DFT results

Compound & Case & Theory & Remark & Initial-state O 1s core-level shift (CLS) from the mean O binding energy in the defect-free film [eV] & O 1s binding energy shift without final-state effects, relative to the same atom in the absence of the defect [eV] \\
\hline
a-In–Ga–Zn–O with cation ratio In:Ga:Zn = 4:1:1 & O atom (bonded to 2 In and 1 Ga; 3.20 Å from the defect) at an O vacancy holding one H (charge -1; as H on metal; the missing O was bonded to 2 In and 1 Ga; nearest metals In at 1.7 Å, In at 1.8 Å, In at 2.1 Å, In at 3.0 Å and In at 3.6 Å) & r²SCAN & not checked against measurements; a learned potential made the glass; it may ionize in a larger cell; metals trap two of the electrons, and in HSE06 such forms are almost never as stable as charge +1; without the cell's charged background, about 0.2 eV higher per unit of positive charge; with the core hole its sign may differ & -0.28 & 0.05 \\
amorphous InGaZnO4 of low density (5.53 g/cm³) & O atom (bonded to 1 In and 2 Ga; 3.69 Å from the defect) at an O vacancy (charge +2; the missing O was bonded to 2 In and 1 Zn; nearest metals In at 2.2 Å, In at 2.4 Å, Zn at 2.6 Å, Zn at 3.7 Å and Zn at 3.7 Å) & r²SCAN & not checked against measurements; a learned potential made the glass; without the cell's charged background, about 0.2 eV higher per unit of positive charge; with the core hole its sign may differ & -0.16 & -0.08 \\
amorphous form of In$_{2}$O$_{3}$ & O atom (bonded to 4 In; 3.05 Å from the defect) at an O vacancy holding two H (charge +2; as one H on metal and a hydroxyl; the missing O was bonded to 4 In; nearest metals In at 2.0 Å, In at 2.1 Å, In at 2.7 Å, In at 2.8 Å and In at 3.8 Å) & r²SCAN & not checked against measurements; a learned potential made the glass; without the cell's charged background, about 0.2 eV higher per unit of positive charge; with the core hole its sign may differ & 0.39 & 0.14 \\
a-In–Ga–Zn–O with cation ratio In:Ga:Zn = 3:1:2 & O atom (bonded to 2 In and 2 Zn; to 2 In and 1 Zn without the defect; 3.44 Å from the defect) at interstitial H (charge -1; as a hydroxyl; nearest metals In at 2.4 Å, In at 2.5 Å, Ga at 2.6 Å, Zn at 2.7 Å and Zn at 2.8 Å) & r²SCAN & not checked against measurements; a learned potential made the glass; metals trap two of the electrons, and in HSE06 such forms are almost never as stable as charge +1; without the cell's charged background, about 0.2 eV higher per unit of positive charge; with the core hole its sign may differ & -0.23 & -0.07 \\